| crystal | symmetry | system | functional | remark | result |
|---|---|---|---|---|---|
| Ru4ZnP2 | I4/mmm | - | r2SCAN meta-GGA | - | enthalpy of formation -0.27 eV per atom |
| orthorhombic BCoNi(113) surface | Fmmm | - | r2SCAN meta-GGA | on (113), N next to Co and Ni, H to Co | dissociation barrier of adsorbed NH₃ (r2SCAN) 1.18 eV; E_a(NH₃(g) dissociative adsorption, r2SCAN) 0.08 eV; NH₃ dissociation TS energy (r2SCAN) 0.076 eV |
| monoclinic Ag₁₇In₉ | Cm | nitrogen interstitial | r2SCAN meta-GGA | sensitive to the k-mesh | N–host binding energy for a single guest atom -1.65 eV |
| KLiO | I4/mmm | - | HSE06 hybrid DFT | - | calculated band gap E_g 2.86 eV |
| tetragonal AgAlHg₂Te₄ | I4̄2m | - | r2SCAN meta-GGA | - | ion-clamped dielectric constant (r²SCAN) 10.51 |
| NaCuHfSe3 | Pnma | - | r²SCAN+rVV10 | - | ρ 6.41 g cm⁻³; energy relative to competing phases -20 meV/atom; E_coh 4.57 eV per atom |
| tetragonal C₂TaTi | P4/mmm | neutral vacant carbon site | r2SCAN meta-GGA | - | change in total supercell magnetisation on introducing a vacancy 0.00 μB |
| AgMg2GaTe4 | I-42m | - | G0W0 from r²SCAN | - | calculated difference between the direct and fundamental G0W0 band gaps without excitonic effects 0.00 eV |
| TaW3B4 | Pmm2 | - | r2SCAN meta-GGA | - | G 210 GPa; modulus of elasticity 523 GPa |
| ThFeIr2 | P4/mmm | - | r2SCAN meta-GGA | - | G 58 GPa; modulus of elasticity 157 GPa |
| monoclinic CaO₇Si₂Zr | C2 | - | GGA-PBEsol | - | bulk modulus B_0 141 GPa |
| trigonal ErPd₃Zn₂ | P3̄m1 | - | r2SCAN meta-GGA | - | V/N 16.0 A^3/atom |
| tetragonal Pr₄SbTe₃ | I4/mmm | - | r2SCAN meta-GGA | - | G 28 GPa; modulus of elasticity 72 GPa |
| cubic GaZr₆₃ | Im3̄m | NSP calculation | r2SCAN meta-GGA | - | ρ 6.55 g cm⁻³; E_coh 5.55 eV per atom; N(E_F) 1.483 per eV per atom |
| HfMnFe4 | F-43m | - | r2SCAN meta-GGA | - | magnetic moment 1.91 μB per atom |
| Fe5In2Si | I4/mmm | - | r2SCAN meta-GGA | - | G 43 GPa; modulus of elasticity 115 GPa |